According to DFT-HSE06, a near-interface V_Ge at SiO2/relaxed Si0.25Ge0.75(001) (4.7 Å inside the Si0.25Ge0.75 at interface 2, a site bonded to 3 Ge and 1 Si, Fermi level at Si0.25Ge0.75 VBM, with Ge as reservoir) (remark: one site in one model; includes a wider rearrangement of the stack; not checked against measurements) has an E^f (q = 0) of 3.24 eV.
At the rev-vdW-DF2 on r²SCAN+rVV10 geometries level, the reaction W-O + NH3 → W-NH2 + H-O of one molecule with one W-O bond in vitreous WO3 (one site chosen for a low-lying TS, d(W–O) = 1.94 Å, ∠W–O–W = 105°, 5 O on the attacked W, 2 W on the leaving O) (remark: not checked against measurements; a learned potential made the glass; other bonds change too; its cells are open ones, with large voids; the search is unsure in glasses with a metal; counted from a lower form of the glass) shows an initial-state energy (molecule next to the bond) referenced to the free gas and the bare glass of -1.67 eV.
According to r²SCAN+rVV10//rev-vdW-DF2, the reaction Ni(iPr-dad)2* → Ni(iPr-dad)* + iPr-dad* on Ni/Si-terminated NiSi(111) precovered with 3.9 CH3 per nm² (1.54 nm² cell, iPr-dad: 1,4-diisopropyl-1,4-diazabutadiene) (remark: the same calculation in rev-vdW-DF2 missed its lab check on clean surfaces' barriers; the clean surface's value is doubtful; DFT didn't follow the whole path; it binds differently on the clean surface) has a TS energy shift, covered minus clean surface, gas-referenced of 2.35 eV.
At the optB86b-vdW level, a bilayer of HfSSe (S-Hf-Se from the bottom) on HfSSe (Se-Hf-S from the bottom) in AcB BcA stacking (sites lettered from the bottom, anions in capitals) (remark: not checked against measurements; sensitive to the choice of valence shells) shows an energy relative to AcB CaB stacking of 61.41 meV per unit cell and an interlayer distance between facing atomic planes of 3.496 angstrom.
At the DFT-r2SCAN level, Mn on Os's site in Os (P63/mmc) (remark: not checked against measurements) shows a solution energy of Mn relative to bulk Mn of 0.03 eV.
At the DFT-HSE06 level, interstitial H in amorphous In-Ge-O with an In/Ge atomic ratio of 5/1 (mean over 3 sites with 2 In around the hydroxyl's O, Fermi level at the conduction band minimum, against ½H2) (remark: a learned potential made the glass; not checked against measurements) shows a defect formation energy E^f[X^q] for q = +1 of -1.03 eV.
At the r²SCAN on HSE06 geometries level, a pair made of La on the Hf site and Y on the Hf site (La_Hf–Y_Hf) in m-hafnium(IV) oxide (charge -1, spin 1/2, about C1 symmetry, nucleus: Hf with 7 O at 2.01 to 2.33 Å, 2.06 Å from the atom with the most spin) (remark: this charge is never the stable one) shows a Voronoi spin population of the atom of -0.013 electrons.
According to a mean-field microkinetic model on optB88-vdW//rev-vdW-DF2 (worse than guessing on published processes), thermal ALD of CuAl on Al/Cu-terminated η2-CuAl(001) (axes b < c < a) from Cu(P(CH3)3)Cp, then AlH3(N(CH3)3) (doses: 10 Pa for 2 s then 100 Pa for 10 s, with 5 s purges) (remark: this model missed its lab check; the precursor already loosens a ligand as it lands; the model has no sink for the precursor's carbon, so any that stays limits growth; unlimited, CVD-like growth from an endless supply of gas, off the film's composition, with solid C favoured; the amount may depend on the film's assumed reach; the co-reactant alone keeps depositing its own metal) has a net Al deposition per ALD cycle at 300 °C of 6.5e+06 atoms/nm², a net Cu deposition per ALD cycle at 300 °C of 32 atoms/nm², a net Al deposition per ALD cycle at 400 °C of 1.1e+07 atoms/nm² and a net Cu deposition per ALD cycle at 400 °C of 32 atoms/nm².
According to RPBE//rev-vdW-DF2, the reaction Ti(Cp)* + H* → Ti* + CpH* on Si/Ti-terminated C54-TiSi2(131) (axes a < b < c) (remark: only an estimate, as no saddle converged) has an E_act vs. separately adsorbed reactants of 2.57 eV.
At the r²SCAN+rVV10 level, a free-standing (111) film of 6 cation layers cut from polar orthorhombic (Pca21) ZrO2 (polar axis c, 1×2 cell, with 2 × (OH⁻ added on the positive face and H⁺ added on the negative face), doped with 2 Al for Zr and 1 O vacancy per 92 Å² cell, dopants in the outermost cation layer at the polarization's positive face) (remark: not checked against measurements; includes a lasting rearrangement of the host) shows a solution energy E_sol with respect to α-alumina and monoclinic ZrO2 of 0.369 eV per Al.
At the DFT-r2SCAN level, a Ga atom (bonded to 4 O; 2.45 Å from the defect) at interstitial H (charge +1; as a hydroxyl; nearest metals Ga at 2.2 Å, Ga at 2.4 Å, Zn at 2.5 Å, Zn at 2.7 Å and Zn at 2.9 Å) in a-GaZnO (Ga:Zn = 1:2) (remark: not checked against measurements; a learned potential made the glass; without the cell's charged background, about 0.2 eV higher per unit of positive charge; with the core hole its sign may differ) shows a ΔEB(Ga 1s, initial state) with respect to the pristine-film Ga average of 0.12 eV and a Ga 1s BE shift (initial state only, same atom, defective minus pristine) of 0.21 eV.
At the HSE06 on r²SCAN+rVV10 geometries level, rock-salt GaN co-doped with 25 at.% Zn and 8.33 at.% W (cation basis) (zero pressure, one Ga32Zn12W4N48 SQS) (remark: this method missed its lab check) shows a calculated band-gap energy (counting any defect levels) of 2.05 eV.
According to DFT-r2SCAN, Ba+Ta co-substituted HfO2 with the tetragonal P42/nmc structure (cation-site fractions: 3.12% Ba, 6.25% Ta) (zero pressure, one Hf29Ta2BaO64 SQS) (remark: not checked against measurements; the tetragonal cell is distorted, and is tetragonal only on average) has a calculated band-gap energy (counting any defect levels) of 4.30 eV.
At the DFT-PBEsol level, a kink in the A-type step on the (111) surface of iridium (Fm-3m, no. 225) (kinked (659) surface without reconstruction, kink separation 9.5 Å, terraces of width 8.9 Å, 8-coordinate iridium atom counting bonds up to 3.25 Å) shows an outward relaxation perpendicular to the vicinal surface relative to the bulk-terminated position of -0.12 angstrom, a mean bond-length relaxation (d − d_bulk)/d_bulk of -1.4 % and a centroid of the occupied d-projected DOS with respect to EF of -3.04 eV.
At the DFT-HSE06 level, a pair made of As at a substitutional site and a N interstitial defect (As_Si–N_i) in diamond cubic elemental silicon (μ_tot(q = +2) = 0 μB, μ_tot(q = +1) = 1 μB) (remark: one charge is never the lowest (negative U); the pair isn't bound at some charges) shows a mass-weighted lattice relaxation ΔQ between the +2 and +1 charge states of 1.52 amu^½ Å and a max. atomic displacement, +2/+1 of 0.25 angstrom.
According to optB88-vdW//rev-vdW-DF2, the reaction Rh(C2H4)2(Cp)* → Rh(C2H4)2* + (Cp)* on Rh(111) precovered with 5.1 H per nm² (1.57 nm² of surface per periodic cell) (remark: the same calculation in rev-vdW-DF2 missed its lab check on clean surfaces' barriers; the path may rise further; any barrier to entering the layer is left out; only an estimate, as no saddle converged) has a saddle-point energy with respect to the gaseous reactant of -0.64 eV.
According to rev-vdW-DF2, AlH(CH3)2* ⟶ Al(CH3)2* + H* on a 3.1 nm⁻² Cp-precovered, Al-terminated RuAl(100) surface (1.61 nm² of surface per periodic cell) (remark: this method missed its lab check on clean surfaces' barriers; an adsorbed state may be short-lived) has an ETS − EIS, with the adsorbed reactant as initial state of 0.92 eV and an Ea of the reverse step, with the products adsorbed apart as the reference of 0.98 eV.
According to DFT-r2SCAN, an O atom (bonded to 3 In; 3.18 Å from the defect) at an O vacancy (charge 0; the missing O was bonded to 4 In; nearest metals In at 1.8 Å, In at 1.9 Å, In at 2.2 Å, In at 2.9 Å and In at 3.5 Å) in amorphous-phase In2O3 (remark: not checked against measurements; a learned potential made the glass; it may ionize in a larger cell; with the core hole its sign may differ) has a ΔEB(O 1s, initial state) with respect to the pristine-film O average of -0.23 eV and an O 1s BE shift (initial state only, same atom, defective minus pristine) of 0.01 eV.
According to HSE06 on r²SCAN geometries, an O atom (neighbours Ga at 1.83 Å (which has 4 O), Ga at 1.85 Å (4 O), In at 2.27 Å (6 O); H at 2.21 Å; 2.22 Å from the defect) at interstitial H (charge -1; as H on metal; nearest metals Ga at 1.5 Å, Ga at 2.5 Å, Ga at 2.7 Å, In at 2.9 Å and In at 3.2 Å) in amorphous In-Ga-Zn-O (In:Ga:Zn = 2:3:1) (remark: such values missed their lab check; a learned potential made the glass; usually not the lowest form at this charge) has a nuclear quadrupole coupling constant C_Q of ¹⁷O of 7.47 MHz and an electric field gradient asymmetry parameter of 0.50.
At the DFT-r2SCAN level, B on Al's site next to interstitial N in wurtzite AlN (P63mc) (charge +2, Cs symmetry, local vibrational mode: the 3rd highest of 5) shows a vibrational frequency in the harmonic approximation of 973 cm^-1, a harmonic vibrational frequency with the defect's ¹¹B replaced by ¹⁰B of 985 cm^-1 and a harmonic frequency ω with nitrogen-15 substituted for the defect's nitrogen-14 atom of 968 cm^-1.
According to r²SCAN+rVV10//rev-vdW-DF2, atomic O on Cp-precovered Ru(10-15) (1.8 Cp/nm²) (1.69 nm² of surface per periodic cell) (remark: the same calculation in rev-vdW-DF2 missed its lab check on clean surfaces; the clean surface's cell may differ in width) has a ΔE_ads relative to the clean surface (positive = weaker adsorption) of -0.13 eV.
At the HSE06//r²SCAN+rVV10 level, the reaction Cl(g) → Cl(surface) on Cl/4H-SiC(11-20) at 1.9 Cl per nm², starting from the bare surface (simulation cell with a 1.07 nm² cross-section parallel to the surface) (remark: r2SCAN+rVV10 missed its lab check on metals) shows a mean ΔE_rxn from zero up to this coverage of -3.44 eV.
According to DD-r²SCAN + one-dimensional multiphonon theory with HSE06 coupling, N on the O site (N_O) in hafnium zirconate (Pc, no. 7) (at an O site coordinated by 2 Hf and 1 Zr (mean distance 2.11 Å), magnetic moment 1 μB in charge state +2 and 0 μB in charge state +1, metastable configuration in charge state +2) (remark: the host also self-traps holes; other routes probably dominate; such values missed their lab check badly, and real capture can be far faster) has a hole-capture cross section of the +1 charge state at 300 K, direct multiphonon process of 3.1e-19 cm².
According to ωB97M-V//ωB97X-D3(BJ), gaseous AsCl2(OiPr) (name: dichloro(isopropoxy)arsine) (remark: not checked against measurements) has a vertical ionization potential of 10.52 eV, an adiabatic electron affinity of 1.34 eV and a VDE (anion) of 3.49 eV.